We ran rev-vdW-DF2 on MoO(CH3)* on Mo(110) and found that its d_min(Mo_ads-Mo_surf) is 2.41 Å, its nearest surface Mo distance from adsorbate C is 2.48 Å, its nearest surface Mo distance from adsorbate H is 2.11 Å, its nearest surface Mo distance from adsorbate O is 2.10 Å, its d(Mo–C) in the adsorbate is 2.16 Å and its longest intra-adsorbate C-H bond length is 1.15 Å.